First-principles data

the reaction Ru(Me-amd)* + H* → Ru* + HMe-amd* on Ru(10-15) (HMe-amd: N,N'-dimethylacetamidine, Me-amd: N,N'-dimethylacetamidinate) was studied in harmonic transition-state theory on rev-vdW-DF2 (remark: this method missed its lab check on barriers; the saddle is only one stage's, and another may be higher; DFT didn't follow the whole path), where its log10 of the forward rate constant in s⁻¹ (200 °C, per site at unit coverages) equals -4.6, its log10 of the forward rate constant in s⁻¹ (300 °C, per site at unit coverages) equals -1.8, its log10 of the forward rate constant in s⁻¹ (400 °C, per site at unit coverages) equals 0.2 and its log10 of the backward rate constant in s⁻¹ (300 °C, per site at unit coverages) equals 2.7.
Within CCSD(T)//ωB97X-D3(BJ), the gas-phase dissociation SiH3(NHtBu) → SiH2(NHtBu) + H (remark: not checked against measurements) is found to have a bond dissociation energy at 0 K of 3.83 eV.
Within r2SCAN-D4//ωB97X-D3(BJ), the gas-phase ion-pair formation e⁻ + GeCl2(NCMe) → GeCl(NCMe)⁺ + Cl⁻ + e⁻ (NCMe: acetonitrile) (remark: not checked against measurements) is found to have a thermochemical threshold energy at 0 K of 6.53 eV.
Within PBE0-D3(BJ)//ωB97X-D3(BJ), the gas-phase ion-pair formation e⁻ + MnH(CO)5 → Mn(CO)5⁺ + H⁻ + e⁻ (remark: not checked against measurements) is found to have a thermochemical threshold energy at 0 K of 9.66 eV.